DFT results

| Crystal | Symmetry | Case | Theory | Mean atomic volume [A^3/atom] |
|---|---|---|---|---|
| tetragonal Cu3Ag3Sn2 | P4mm, #99 | -4.5% biaxial strain in the (001) plane | DFT-PBE | 17.2 |